{"compound": "a-GaZnO (Ga:Zn = 1:1)", "system": "O atom (bonded to 3 Ga; 2.76 Å from the defect) at an O vacancy (charge 0; the missing O was bonded to 1 Ga and 2 Zn; nearest metals Ga at 1.4 Å, Zn at 1.5 Å, Zn at 1.8 Å, Ga at 3.3 Å and Ga at 3.4 Å)", "method": "HSE06 on r2SCAN geometries", "remark": "such values missed their lab check; a learned potential made the glass", "electric quadrupole coupling constant C_Q of the O-17 nucleus [MHz]": 5.25}